r2SCAN+rVV10 predicts that an N atom (bonded to 2 C and Zr, and to Hf of the surface; one of 2 alike) of intact adsorbed Zr(NMe2)4 on HfO2(-111) (monoclinic, fluorinated, F coverage 18.3 nm⁻²) (coverage 0.76 per nm²) (remark: the surface is metastable, as it has a lower form; a bond of the surface opens) has a d_min(N–C) of 1.47 Å, a longest N-C bond distance of 1.48 Å, a r(N-Zr) of 2.29 Å, an adsorbate–surface N–Hf bond length of 2.37 Å and a vertical offset Δz from the highest non-H atom of the pre-adsorption surface of 0.7 Å.